Crystal & System & Theory & Remark & (+1/0) charge transition level above the a-HfO₂ VBM [eV] \\
\hline
near-interfacial V_O defect with one F atom added, a-HfO₂ on a-Al₂O₃ & distance from interface 1 into the amorphous HfO₂: 1.9 Å & r²SCAN & one site in one model; a metastable level in HSE06; the glass itself may hold the carrier; a nearby site is lower; a lower state of another sort isn't counted; the same calculation in HSE06 missed its lab check & 3.65 \\